Calculated properties

With DD-RSH-CAM, we obtain for NaCoNi2O6 (space group C2/m) a calculated width of the largest electronic gap close to EF of 4.267 eV and a calculated energy of the lowest unoccupied state relative to the highest occupied state of 4.267 eV.
Calculations on Fe2PtNi (space group R-3m) with DFT (PBEsol) yield a density of electronic states g(E) within roughly 0.2 eV on either side of the Fermi level of 0.892 states/eV per atom, an average Fermi velocity of 3.442 10⁵ m/s, a spin polarization P close to the Fermi level of -58.87 % and a max. atomic spin moment ms of 2.730 μ_B.
Calculations on TiGa2F8 (space group C2/m) with r²SCAN-L yield a calculated width of the largest electronic gap close to EF of 2.122 eV and a calculated energy of the lowest unoccupied state relative to the highest occupied state of 2.122 eV.
With r²SCAN+D3(BJ), we obtain for Bi3InSb2Te9 (space group Cm) an average layer-to-layer distance of 10.37 angstrom.
Calculations on Pt substituting for Cu in Cu2GeTe3 (space group Cm) (1 in 10) with HISS yield a density of electronic states g(E) within roughly 0.4 eV on either side of the Fermi level of 0.175 states/eV per atom.
Calculations on neutral antisite P on the Ge sublattice (P_Ge) in Ca2GeP2 (space group Cmc21) (30-atom supercell, referenced to the pure elements) with PBEsol+D3 (remark: doubtful: it includes the strain energy of another functional's geometry) yield a formation energy E_f of 0.49 eV.
Calculations on YTaN2O (space group Pmc21) with DFT (r2SCAN) yield a cell volume per atom of 12.3 A^3/atom.
With DFT (PBEsol), we obtain for CuCd2GaTe4 (space group I-42m) a calculated band gap Eg of 0.34 eV.